Simulation summary

Calculations on Pd4In3Sb (Cmmm) (on the lattice of Au4In3Sb) with PBEsol (remark: doubtful) yield a density of states N(E) averaged over approximately EF ± 0.2 eV of 0.560 states/eV per atom.

With PBEsol, we obtain for WNb₃ (Immm) a density of states N(E) averaged over approximately EF ± 0.2 eV of 1.032 states/eV per atom, an average Fermi velocity of 4.906 10⁵ m/s, a Hill shear modulus of 45.83 GPa, a Young's modulus E in the Hill approximation of 128.2 GPa, a ν_VRH of 0.399 and a polycrystalline longitudinal elastic wave velocity vl of 4.900 km/s.

With optB88-vdW, we obtain for Au2HgSnS2Te2 (Fmm2) a density of states N(E) averaged over approximately EF ± 0.2 eV of 0.118 states/eV per atom.

With SOGGA, we obtain for Nb4Cu3 (I4/mmm) a density of states N(E) averaged over approximately EF ± 0.2 eV of 0.891 states/eV per atom.

With AM05, we obtain for CaAlCl6 (Fm-3m) a density of states N(E) averaged over approximately EF ± 0.2 eV of 1.053 states/eV per atom.

Calculations on CoGe₂ (cobalt digermanide) (C2/m) with PBEsol yield a density of states N(E) averaged over approximately EF ± 0.2 eV of 0.471 states/eV per atom, a Hill shear modulus of 64.87 GPa, a Young's modulus E in the Hill approximation of 168.7 GPa, a ν_VRH of 0.300, a polycrystalline longitudinal elastic wave velocity vl of 5.322 km/s and a transverse sound velocity vt of the polycrystalline aggregate of 2.842 km/s.

Calculations on LaYAl2 (Fm-3m) with MS0 yield a density of states N(E) averaged over approximately EF ± 0.2 eV of 0.308 states/eV per atom and an E − E(P4/mmm) of 5.65 meV per atom.

Calculations on AuBa (Pm-3m) with HSE06 yield a density of states N(E) averaged over approximately EF ± 0.2 eV of 0.649 states/eV per atom and an average Fermi velocity of 7.797 10⁵ m/s.

With HSE06, we obtain for Mn₂Ni₅Sb (I4/mmm) a density of states N(E) averaged over approximately EF ± 0.2 eV of 0.323 states/eV per atom and a maximum site-projected spin moment of 4.102 μ_B.

With HSE06, we obtain for PdPt₅Ta₄ (P4/mmm) a density of states N(E) averaged over approximately EF ± 0.2 eV of 0.474 states/eV per atom.

Calculations on Ir₄RuMn (P2/m) with LDA yield a density of states N(E) averaged over approximately EF ± 0.2 eV of 0.959 states/eV per atom, a near-EF spin polarization of 5.71 % and a maximum site-projected spin moment of 1.442 μ_B.

With PBEsol, we obtain for NiMn₃Hf₂ (R-3m) a density of states N(E) averaged over approximately EF ± 0.2 eV of 0.986 states/eV per atom.